First-principles data

ωB97X-D3(BJ) predicts that the gas-phase ligand exchange Ru(CH3)Cp(CO)2 + SiH3N(CH3)2 → Ru(N(CH3)2)Cp(CO)2 + SiH3CH3 has a length of the reacting Ru–C bond in the first reactant of 2.12 Å, a Mayer bond order of the first reactant's reacting ruthenium–carbon bond of 0.94, a Hirshfeld partial charge on the Ru atom of the first reactant of 0.33 e, a reacting Si-N bond distance in reactant 2 of 1.72 Å, a Si–N Mayer bond order in the second reactant (reacting bond) of 1.11 and a Hirshfeld charge on Si in the second reactant of 0.34 e.

ωB97X-D3(BJ) gives the gas-phase reaction CpRu(CO)₂Et + CH3SH → Ru(C2H5)(CH3S)(CO)2 + cyclopentadiene a length of the reacting Ru–C bond in the first reactant of 2.25 Å, a Mayer bond order of the first reactant's reacting ruthenium–carbon bond of 1.82, a Hirshfeld partial charge on the Ru atom of the first reactant of 0.33 e, a reacting H-S bond distance in reactant 2 of 1.34 Å and a H–S Mayer bond order in the second reactant (reacting bond) of 0.98.

ωB97X-D3(BJ) predicts that the gas-phase protolysis Ru(CH3)Cp(CO)2 + HCOOH → Ru(HCOO)(CH3)(CO)2 + CpH has a length of the reacting Ru–C bond in the first reactant of 2.25 Å, a Mayer bond order of the first reactant's reacting ruthenium–carbon bond of 1.84, a Hirshfeld partial charge on the Ru atom of the first reactant of 0.33 e, a reacting H-O bond distance in reactant 2 of 0.97 Å and a H–O Mayer bond order in the second reactant (reacting bond) of 0.95.

ωB97X-D3(BJ) predicts that an intermediate of the gas-phase ligand exchange Ru(dmpd)2 + AlCl3 → Ru(dmpd)Cl + Al(dmpd)Cl2 (singlet, with both the old and the new bonds; dmpd: 2,4-dimethylpentadienyl) has an interatomic distance R(Ru-C) for the bond cleaved during the reaction of 2.16 Å, a ruthenium-carbon bond order from Mayer analysis for the bond that the reaction breaks of 1.76, an interatomic distance R(Al-Cl) for the bond cleaved during the reaction of 2.21 Å, an aluminum-chlorine bond order from Mayer analysis for the bond that the reaction breaks of 0.77, a Ru–Cl separation for the bond created by the reaction of 2.45 Å and a MBO of the Ru–Cl bond that forms in the reaction of 0.55.